Calculated properties

According to r²SCAN+rVV10, RbHgSbSe3 (space group P21/c) has a 4p orbital population per Rb atom (occupied states) of 6.0, a VBM-referenced center of mass of the occupied Rb 4p partial DOS of -10.77 eV, a 5d orbital population per Hg atom (occupied states) of 10, a VBM-referenced center of mass of the occupied Hg 5d partial DOS of -6.58 eV, a 5s orbital population per Sb atom (occupied states) of 1.8 and a VBM-referenced center of mass of the occupied Sb 5s partial DOS of -8.22 eV.